DFT results

| Crystal | System | Method | Einstein wavenumber ν̃_E in the stiffest direction with the remaining atoms held fixed [cm^-1] | Middle principal Einstein frequency of the atom with the rest of the lattice held fixed [cm^-1] | ν̃_E (softest axis, all other atoms fixed) [cm^-1] |
|---|---|---|---|---|---|
| 3C-SiC | hydrogen–carbon defect pair (Hᵢ–C_Si), 3C polytype, charge 0, C3v symmetry, atom: the defect's C, with 3 C and 1 H as neighbours | DFT-r2SCAN | 766 | 764 | 503 |
| AlN (aluminum nitride) | phosphorus at the aluminum position (P_Al), charge +2, C3v symmetry, atom: the defect's P, with 4 N as neighbours | DFT-r2SCAN | 592 | 592 | 581 |